Calculations on KLuS2 (space group R-3m) (biaxially strained by -3% in the (10-10) plane) with r2SCAN yield a strain along the (10-10) plane normal of 1.752 %.

Calculations on Hf3O10Zr2 (space group R-3m) (biaxially strained by +4.5% in the (10-10) plane) with PBEsol yield a strain along the (10-10) plane normal of -4.471 %.

Calculations on SSeSn2 (space group R-3m) (biaxially strained by -3% in the (10-10) plane) with PBE yield a strain along the (10-10) plane normal of 2.856 %.

With PBEsol, we obtain for CoCu2Ni2 (space group R-3m) (biaxially strained by -0.5% in the (10-10) plane) a strain along the (10-10) plane normal of 0.409 %.

With PBE, we obtain for Co4NiSi10 (space group R-3m) (biaxially strained by -4.5% in the (10-10) plane) a strain along the (10-10) plane normal of 4.322 %.

With PBEsol, we obtain for AuPd (space group R-3m) (biaxially strained by +2.4% in the (10-10) plane) a strain along the (10-10) plane normal of -2.766 %.

Calculations on FeMnSSe (space group R3m) (+1.2% biaxial strain in the (10-10) plane) with PBEsol yield a strain along the (10-10) plane normal of -1.114 %.

Calculations on InN8ScY6 (space group R-3m) (biaxially strained by -1% in the (10-10) plane) with PBEsol yield a strain along the (10-10) plane normal of 0.571 %.

Calculations on CNNb2 (space group R-3m) (biaxially strained by -1% in the (10-10) plane) with PBEsol yield a strain along the (10-10) plane normal of 0.677 %.